DFT results

harmonic transition-state theory on rev-vdW-DF2 gives the reaction CH3C(O)2CHC(CH)O* + O* → CH3C(O)2CHC(C)O* + OH* on Mo(110) (remark: this method missed its lab check on barriers) a log10 of the forward rate constant in s⁻¹ at 200 °C, per site at unit coverages of -1.0, a log10 of the forward rate constant in s⁻¹ at 300 °C, per site at unit coverages of 1.4, a log10 of the forward rate constant in s⁻¹ at 400 °C, per site at unit coverages of 3.2 and a log10 of the reverse rate constant in s⁻¹ at 300 °C, per site at unit coverages of 8.6.
harmonic transition-state theory on r²SCAN+rVV10//rev-vdW-DF2 gives the reaction Ru(acac)(CO)* → Ru(acac)* + CO* on Ru(0001) (acac: acetylacetonate) (remark: the same calculation in rev-vdW-DF2 missed its lab check on barriers) a decadic logarithm of the forward rate coefficient in s⁻¹ at 200 °C of 11.6, a decadic logarithm of the forward rate coefficient in s⁻¹ at 300 °C of 11.6, a decadic logarithm of the forward rate coefficient in s⁻¹ at 400 °C of 11.6 and a log10 of the reverse rate constant in s⁻¹ at 300 °C, per site at unit coverages of 12.2.